{"compound": "Fe4Rh4Pd5", "space_group": "I4/m", "method": "r2SCAN meta-GGA", "plasma frequency [eV]": 4.30, "rms Fermi velocity [×10⁵ m/s]": 3.82, "resistivity times mean free path [×10⁻¹⁶ Ω m²]": 13.5, "lowest plasma frequency [eV]": 4.26, "highest plasma frequency [eV]": 4.38, "resistivity times mean free path along best axis [×10⁻¹⁶ Ω m²]": 12.1}
{"compound": "Ga2ZnAgBa", "space_group": "No. 119", "method": "r2SCAN meta-GGA", "volume [Å³/atom]": 23}
{"compound": "Ca2LiSiN3", "space_group": "No. 14", "method": "r2SCAN meta-GGA", "bulk modulus [GPa]": 79}
{"compound": "Sb2P3O12", "space_group": "No. 148", "method": "r2SCAN shifted to the HSE06 gap", "refractive index at long wavelengths": 1.75, "electronic permittivity": 3.06, "refractive index at 589 nm": 1.80, "birefringence at long wavelengths": 0.001, "birefringence at 589 nm": 0.002, "onset of direct absorption at 1 per μm [eV]": 3.11}
{"compound": "In2Pd5Ca", "space_group": "No. 71", "method": "r2SCAN meta-GGA", "reflectance (450 nm) [%]": 54, "reflectance (550 nm) [%]": 60, "reflectance (633 nm) [%]": 62, "reflectance (650 nm) [%]": 62}
{"compound": "Mn5Nb4Ti", "space_group": "No. 123", "method": "r2SCAN meta-GGA", "remark": "metallic, and in good metals electrons carry most of the heat", "electronic thermal conductivity by Wiedemann Franz at 300 K [W/(m K)]": 120, "bulk over shear modulus": 2.19, "longitudinal sound speed [km/s]": 6.59, "transverse sound speed [km/s]": 3.51, "mean sound speed [km/s]": 3.92, "Debye temperature [K]": 485, "minimum lattice thermal conductivity [W/(m K)]": 1.3}
{"compound": "AuSr4N2", "space_group": "No. 63", "method": "r2SCAN+rVV10", "mean Bader charge (Sr) [e]": 1.33, "mean Bader charge (Au) [e]": -1.39, "mean Bader charge (N) [e]": -1.96}
{"compound": "RuNaK2Cl6", "space_group": "No. 12", "method": "r2SCAN+rVV10", "volume [Å³/atom]": 25}
{"compound": "Mg2PtAg", "space_group": "Pmmm", "method": "r2SCAN meta-GGA", "states at Fermi level with spin-orbit coupling [per eV per atom]": 0.30}
{"compound": "PdMnCaAs2", "space_group": "No. 119", "method": "r2SCAN meta-GGA", "magnetisation [T]": 0.48, "spin polarisation at Fermi level [%]": -28}
{"compound": "Mg2Ag7ZnSb2", "space_group": "Cmmm", "method": "r2SCAN meta-GGA", "unscreened plasma energy of free electrons [eV]": 4.69, "least unscreened plasma energy over polarisations [eV]": 4.48, "lowest plasmon [eV]": 10.63, "plasmonic quality −ε1/ε2 at 633 nm": 0.44, "sunlight absorbed by an opaque piece [%]": 37, "daylight through a 10 nm film [%]": 27}
{"compound": "Au2RhMg4", "space_group": "No. 166", "method": "r2SCAN meta-GGA", "formation energy [eV/atom]": -0.6}
{"compound": "AlInAuCa", "space_group": "No. 12", "method": "r2SCAN meta-GGA", "absorption of a small sphere in water (400 to 700 nm) [μm²/μm³]": 13, "absorption of a small sphere in water (700 to 1350 nm) [μm²/μm³]": 5.8}
{"compound": "WCu2S4", "space_group": "No. 111", "method": "r2SCAN+rVV10 shifted to the HSE06 gap", "calculated onset above band gap [eV]": 0.58, "onset of direct absorption at 10 per μm [eV]": 3.08, "direct absorption at 589 nm [per μm]": 0.00, "efficiency of an ideal solar cell 0.5 μm thick by direct absorption [%]": 6.3}
{"compound": "La3SbN", "space_group": "No. 127", "method": "r2SCAN+rVV10", "states at the Fermi level [per eV per atom]": 0.66}
{"compound": "C9H20Br4ClN", "space_group": "I-4", "method": "r2SCAN+rVV10", "mean electron effective mass [m_e]": 1.10}